{"compound": "Ba2ScGaO5", "space_group": "Imma", "system": "absolute temperature 600 K", "method": "DFT-r2SCAN", "phonon thermal conductivity in the a direction inside one 100 nm grain [W/m-K]": 1.9, "b-axis lattice thermal conductivity of a single 100 nm grain [W/m-K]": 1.4, "c-axis κph within one 100 nm crystallite [W/m-K]": 1.5}
{"compound": "CaY3Mn4O12", "space_group": "Pm", "system": "at 300 K", "method": "r2SCAN+U", "remark": "metallic, and in good metals electrons carry most of the heat; the lattice part leaves out scattering by electrons, so may be too high", "phonon thermal conductivity in the a direction inside one 100 nm grain [W/m-K]": 3.6, "b-axis lattice thermal conductivity of a single 100 nm grain [W/m-K]": 4.2, "c-axis κph within one 100 nm crystallite [W/m-K]": 3.5}
{"compound": "GaSnO(BO3)", "space_group": "Pnma", "system": "absolute temperature 600 K", "method": "DFT-r2SCAN", "phonon thermal conductivity in the a direction inside one 100 nm grain [W/m-K]": 1.7, "b-axis lattice thermal conductivity of a single 100 nm grain [W/m-K]": 3.0, "c-axis κph within one 100 nm crystallite [W/m-K]": 1.7}
{"compound": "double perovskite Ca2InTaO6", "system": "absolute temperature 600 K", "method": "DFT-r2SCAN", "phonon thermal conductivity in the a direction inside one 100 nm grain [W/m-K]": 2.4, "b-axis lattice thermal conductivity of a single 100 nm grain [W/m-K]": 2.3, "c-axis κph within one 100 nm crystallite [W/m-K]": 2.5}
{"compound": "Cu2CdGeTeSe3", "space_group": "Cm", "system": "absolute temperature 300 K", "method": "r2SCAN+rVV10", "phonon thermal conductivity in the a direction inside one 100 nm grain [W/m-K]": 1.9, "b-axis lattice thermal conductivity of a single 100 nm grain [W/m-K]": 2.0, "c-axis κph within one 100 nm crystallite [W/m-K]": 1.7}
{"compound": "Ba2GeO4", "space_group": "Pnma", "system": "at 300 K", "method": "DFT-r2SCAN", "phonon thermal conductivity in the a direction inside one 100 nm grain [W/m-K]": 1.1, "b-axis lattice thermal conductivity of a single 100 nm grain [W/m-K]": 1.4, "c-axis κph within one 100 nm crystallite [W/m-K]": 1.5}
{"compound": "Cu2InAlSe4", "space_group": "I-4", "system": "absolute temperature 300 K", "method": "DFT-r2SCAN", "phonon thermal conductivity in the a direction inside one 100 nm grain [W/m-K]": 2.2, "b-axis lattice thermal conductivity of a single 100 nm grain [W/m-K]": 2.2, "c-axis κph within one 100 nm crystallite [W/m-K]": 2.0}
{"compound": "K2BaTa2O7", "space_group": "I4/mmm", "system": "absolute temperature 300 K", "method": "DFT-r2SCAN", "phonon thermal conductivity in the a direction inside one 100 nm grain [W/m-K]": 6.0, "b-axis lattice thermal conductivity of a single 100 nm grain [W/m-K]": 6.0, "c-axis κph within one 100 nm crystallite [W/m-K]": 1.4}
{"compound": "CuNb(PO4)2", "space_group": "P21/m", "system": "absolute temperature 600 K", "method": "DFT-r2SCAN", "phonon thermal conductivity in the a direction inside one 100 nm grain [W/m-K]": 1.5, "b-axis lattice thermal conductivity of a single 100 nm grain [W/m-K]": 1.9, "c-axis κph within one 100 nm crystallite [W/m-K]": 1.5}
{"compound": "monoclinic Cu2GeS3", "space_group": "Cc", "system": "at 300 K", "method": "DFT-r2SCAN", "phonon thermal conductivity in the a direction inside one 100 nm grain [W/m-K]": 2.7, "b-axis lattice thermal conductivity of a single 100 nm grain [W/m-K]": 2.6, "c-axis κph within one 100 nm crystallite [W/m-K]": 2.8}
{"compound": "SrPd(SeO3)2", "space_group": "C2/c", "system": "absolute temperature 600 K", "method": "DFT-r2SCAN", "phonon thermal conductivity in the a direction inside one 100 nm grain [W/m-K]": 0.82, "b-axis lattice thermal conductivity of a single 100 nm grain [W/m-K]": 1.7, "c-axis κph within one 100 nm crystallite [W/m-K]": 1.2}
{"compound": "Li2Si2O5", "space_group": "Pbcn", "system": "absolute temperature 300 K", "method": "DFT-r2SCAN", "phonon thermal conductivity in the a direction inside one 100 nm grain [W/m-K]": 5.0, "b-axis lattice thermal conductivity of a single 100 nm grain [W/m-K]": 6.4, "c-axis κph within one 100 nm crystallite [W/m-K]": 4.4}
{"compound": "Cu3PS4", "space_group": "I-42m", "system": "at 300 K", "method": "DFT-r2SCAN", "phonon thermal conductivity in the a direction inside one 100 nm grain [W/m-K]": 2.3, "b-axis lattice thermal conductivity of a single 100 nm grain [W/m-K]": 2.3, "c-axis κph within one 100 nm crystallite [W/m-K]": 2.1}
{"compound": "kurgantaite SrCaB5O9Cl·H2O", "system": "absolute temperature 300 K", "method": "DFT-r2SCAN", "phonon thermal conductivity in the a direction inside one 100 nm grain [W/m-K]": 1.9, "b-axis lattice thermal conductivity of a single 100 nm grain [W/m-K]": 1.7, "c-axis κph within one 100 nm crystallite [W/m-K]": 1.8}
{"compound": "LuNbO4", "space_group": "P2/c", "system": "absolute temperature 600 K", "method": "DFT-r2SCAN", "phonon thermal conductivity in the a direction inside one 100 nm grain [W/m-K]": 2.6, "b-axis lattice thermal conductivity of a single 100 nm grain [W/m-K]": 2.3, "c-axis κph within one 100 nm crystallite [W/m-K]": 3.0}
{"compound": "Bi2Ti4O11", "space_group": "C2/c", "system": "at 300 K", "method": "DFT-r2SCAN", "phonon thermal conductivity in the a direction inside one 100 nm grain [W/m-K]": 2.1, "b-axis lattice thermal conductivity of a single 100 nm grain [W/m-K]": 2.8, "c-axis κph within one 100 nm crystallite [W/m-K]": 1.8}